At the HSE06 hybrid DFT level, olivine-type MgCaGeO4 shows an average volume per atom of 12.8 A^3/atom.

According to HSE06 hybrid DFT, HgNdCsSe3 (Cmcm) (remark: 4f levels left out) has a theoretical direct band gap of 2.26 eV.

According to r2SCAN meta-GGA, Cu3Au-type Cu3Pt has a K_0 of 190 GPa.

According to r²SCAN, from the optical spectrum, Zr5VSb2 (I4/mcm) has a ħω_p (Drude) of 2.78 eV.

At the HSE06 hybrid DFT level, Ga5As3Te3 (Pmm2) (temperature: 300) shows a 4-phonon scattering normalised by total scattering for heat-transporting modes at 300 K (phonon Boltzmann equation, HSE06 hybrid DFT) of 13.7 % and a thermal-conductivity-weighted median phonon mean free path at 300 K from HSE06 BTE calculations of 33.5 nm.

According to r2SCAN meta-GGA, MgLa3N (Pm-3m) has a magnetization M of 0.00 μ_B/atom.

According to r2SCAN meta-GGA, Ti3Se (Cmcm) has a ρ_ph(300 K) along the best-conducting direction (r2SCAN, SOC-corrected where applicable) of 84.09 μΩ cm.

According to r²SCAN+U, scheelite-type MoEuO4 has a largest atomic magnetic moment of 6.50 μ_B, a saturation magnetic polarisation J_s of 0.99 T, a magnitude of the spin polarisation of the Fermi-level density of states of 100 % and an energy by which FM order is favored over the best competing order of 29 meV per magnetic atom.

According to r2SCAN meta-GGA, CaRuO4 (Pbcn) has a D_calc of 4.32 g/cm³, a ΔE vs. competing phases of 3 meV atom⁻¹ and an atomization energy per atom of 5.11 eV atom⁻¹.

According to r²SCAN+rVV10, SnCsSe3 (P-1) has a heat of formation of -0.82 eV atom⁻¹.

At the r²SCAN+U level, FeMgLiO3 (Imm2) shows a G-modulus of 110 GPa and an elastic modulus (E) of 266 GPa.

At the r2SCAN meta-GGA level, petedunnite (ZnCaSi2O6) (C2/c) shows a static dielectric constant of 9.2.

At the r²SCAN+rVV10 level, AlDyCO (R-3m) shows a pressure derivative of the average refractive index (dn/dP) of 1.85 10⁻³ per GPa, a max. stress optical coefficient (SOC) of 7.50 per TPa, a maximum M_2 (longitudinal acoustic mode) of 2.34 10⁻¹⁵ s³/kg and a highest value of the Brillouin figure n⁷p²/(ρv) of 455 10⁻⁹ m² s/kg.

According to r2SCAN meta-GGA, ErZn3P3 (P63/mmc) has an average volume per atom of 19.1 A^3/atom.

According to r2SCAN meta-GGA, the (11-23) surface of Fe7Co (R-3m) has a surface energy σ of 2.70 J m⁻².

According to r2SCAN meta-GGA, Ga6Fe6Mn (Immm) has a magnetization M of 1.31 μ_B/atom.

At the a photodiode's simulation (drift-diffusion, with HSE06's gap and carriers and r²SCAN+rVV10's spectrum) level, K5Te3 (I4/m) shows a photodetector bandwidth of 0.04 GHz, a bandwidth-efficiency product of 0.02 GHz, a saturation current density J_sat of 5.0 A/cm² and a quantum efficiency at a wavelength of 850 nm of 39 %.

According to Boltzmann equation in r²SCAN, Ta2Ba3O7 (I4/mmm) has a relative coherence contribution to the lattice thermal conductivity at 300 K (BTE, r2SCAN) of 2.73 % and a mean relative phonon linewidth at 300 K (r2SCAN) of 1.4 %.

At the r²SCAN+rVV10 level, CsAs2Te4(100) (P-1) (remark: perhaps lowered by a distortion) shows a surface energy σ of 0.26 J m⁻².

At the r2SCAN meta-GGA level, AlTlF4 (C2/c) shows a heat of formation of -3.26 eV atom⁻¹.

According to phonons alone in r²SCAN, at 300 K, ZrRh6Ge4 (P-6m2) has an electron MFP at 300 K (r²SCAN, incl. SOC correction if any) of 5.0 nm and a phonon contribution to the electrical resistivity at 300 K of 47.71 μΩ cm.

According to HSE06 hybrid DFT, TiS2O8 (Pnma) has a theoretical energy gap of 3.85 eV.

According to r2SCAN meta-GGA, Ta3SiN (Cmcm) has a heat of formation of -0.84 eV atom⁻¹.

At the Boltzmann equation in r²SCAN+U level, Cu2Ag2O3 (I4_1/amd) shows a wave-like tunneling fraction of the lattice thermal conductivity at 300 K from the Boltzmann transport equation with r2SCAN+U of 7.74 % and a mean fractional linewidth ⟨Γ/ω⟩ at T = 300 K from the r2SCAN+U phonon Boltzmann equation of 1.92 %.